When a surface O atom (bonded to 3 Al; accepting an H bond from O; 2.3 Å below the adsorbate-free surface's top heavy atom) beside intact adsorbed acetic acid on Al2O3(0001) (α phase, hydroxylated, terminal OH: 5.1 nm⁻², bridging OH: 5.1 nm⁻²) (surface concentration Γ = 0.73 nm⁻²) is calculated with PBEsol ΔSCF on r²SCAN+rVV10 geometries (remark: a bond of the surface opens), the EB(O 1s) (adsorbate-free surface E_vac = 0, calibrated to one experimental line) is 536.43 eV and the O 1s chemical shift referenced to the substrate's own O 1s line is -0.08 eV.
We ran PBEsol ΔSCF on r²SCAN+rVV10 geometries on a surface O atom (bonded to 2 Hf, and to Zr of the adsorbate; 0.1 Å above the adsorbate-free surface's top heavy atom) beside the adsorbed product of the step ZrCl4 → ZrCl3* + Cl* on bare (-111) surface of monoclinic HfO2 (surface concentration Γ = 0.76 nm⁻²) (remark: its lab check passed, but had no case like this; the product may have lower forms) and found that its EB(O 1s) (adsorbate-free surface E_vac = 0, calibrated to one experimental line) is 535.86 eV and its O 1s chemical shift referenced to the substrate's own O 1s line is 0.21 eV.
When a surface O atom (bonded to Si, and to Y of the adsorbate; accepting an H bond from O; 0.3 Å below the adsorbate-free surface's top heavy atom) beside the adsorbed product of the step O-H* + YCp3 → O-Y(C5H5)2* + CpH on silanol-terminated SiO2 (α-cristobalite, (101) face) with 4.9 single ≡Si–OH sites per nm² (surface concentration Γ = 0.61 nm⁻²) is calculated with HSE06 ΔSCF on r²SCAN+rVV10 geometries (remark: its lab check passed, but had no case like this; the product may have lower forms), the EB(O 1s) (adsorbate-free surface E_vac = 0, calibrated to one experimental line) is 535.76 eV and the O 1s chemical shift referenced to the substrate's own O 1s line is -2.19 eV.
When an O atom (bonded to C, and to Ti of the surface; accepting an H bond from O) of intact adsorbed acetylacetone (enol) on bare anatase TiO2(101) (coverage 0.86 per nm²) is calculated with r²SCAN ΔSCF on r²SCAN+rVV10 geometries, the EB(O 1s) (adsorbate-free surface E_vac = 0, calibrated to one experimental line) is 537.70 eV, the O 1s chemical shift referenced to the substrate's own O 1s line is 2.12 eV, the initial-state part of BE(O 1s) − BE(substrate O 1s) is 0.85 eV and the final-state relaxation term in BE(O 1s) − BE(substrate O 1s) is 1.27 eV.